Computed values

| formula | space group | case | theory | remark | mean reaction energy for full O$_2$ release [eV per molecule] |
|---|---|---|---|---|---|
| CaSb$_2$O$_4$ | I4/mmm | species: O2, start: crystal | r2SCAN+rVV10 | the crystal is unstable | 6.00 |